Simulation summary

BaLu3Ir4 [P4/mmm]
functional: r²SCAN
formation energy: -0.7 eV per atom

KBaCaPt [P3m1]
functional: r²SCAN
formation energy: -0.5 eV per atom

Y2RuIn [P4/mmm]
functional: r2SCAN+rVV10
formation energy: -0.5 eV per atom

wurtzite BeTe [P63mc]
functional: HSE
formation energy: -0.5 eV per atom

Rb3Cd2Cl2F5 [I4/mmm]
functional: r²SCAN
formation energy: -2.5 eV per atom

cubic antiperovskite Ca3SbN
functional: r2SCAN+rVV10
formation energy: -1.3 eV per atom

CdGeO3 ilmenite [R-3]
functional: r²SCAN
formation energy: -1.6 eV per atom

NaLaO2 [I41/amd]
functional: r²SCAN
formation energy: -2.9 eV per atom

CdSn2Te4 [R-3m]
functional: r2SCAN+rVV10
formation energy: -0.3 eV per atom

ErYIr2 [Fm-3m]
functional: r²SCAN
formation energy: -0.9 eV per atom

In2Mo3O12 [Pbcn]
functional: r²SCAN
formation energy: -2.0 eV per atom

NiBi2 [P-3m1]
functional: r²SCAN
formation energy: 0.0 eV per atom

ZrNBr [R-3m]
functional: r2SCAN+D4
formation energy: -1.9 eV per atom

B2 CoBe, spin polarisation off
functional: GGA-PBE
formation energy: -0.3 eV per atom

AcZrTa5W3 [P4/nmm]
functional: r²SCAN
formation energy: 0.0 eV per atom

rock-salt ZrC [Fm-3m]
functional: r2SCAN+rVV10
formation energy: -1.0 eV per atom
lab value: formation enthalpy -45 kcal/mol (NaCl type)

MnCoAl4 [F222]
functional: r²SCAN
formation energy: -0.3 eV per atom

RbTaO3 [P4mm]
functional: r²SCAN
formation energy: -2.8 eV per atom

simple cubic Po
functional: r2SCAN+rVV10
formation energy: 0.0 eV per atom

HP3-SiS2
functional: r²SCAN
formation energy: -0.7 eV per atom
lab value: SiS2 (Ibam): formation enthalpy -250.6 kJ/mol, or -0.8658 eV/atom (298 K)

Bi2ScReO8 [P-1]
functional: r²SCAN
formation energy: -2.0 eV per atom

ScAlCO [P63mc]
functional: r2SCAN+rVV10
formation energy: -2.0 eV per atom

LiZnVO4 [Pna21]
functional: r²SCAN
formation energy: -2.3 eV per atom

CaRu6SiP3 [P-6m2]
functional: r²SCAN
formation energy: -0.7 eV per atom

CsBeBN2 [Fmmm]
functional: r2SCAN+rVV10
formation energy: -1.0 eV per atom

CeCo2Ge2 [I4/mmm], spin polarisation off
functional: r²SCAN
formation energy: -0.5 eV per atom

BaAlSi [P4/nmm]
functional: GGA-PBE
formation energy: -0.3 eV per atom

ScIr4In4 [P-3m1]
functional: r²SCAN
formation energy: -0.4 eV per atom

Mg2Pt2GeSi [P21/m]
functional: DFT-LDA
formation energy: -0.7 eV per atom

ReFe4Ir [Cmmm]
functional: r²SCAN
formation energy: 0.0 eV per atom

bcc Fe [Im-3m]
functional: r²SCAN
formation energy: 0.0 eV per atom

Pb2Cu2Ge3O9 [P-1], spin polarisation off
functional: HSE06+D3
formation energy: -1.3 eV per atom